According to MACE-MPA-0 (machine-learned potential), Al₂Cu₃Co₃ (space group Amm2, orthorhombic) (+0.75% biaxial strain parallel to (001)) has a strain energy Es of 0.983 meV per atom and an average in-plane stress (tensile positive) of 1.750 GPa.
According to DFT-PBEsol, Al₄AsP₃S₈Se₈ (space group C2, monoclinic) has a conduction-band effective mass of 0.65 m0.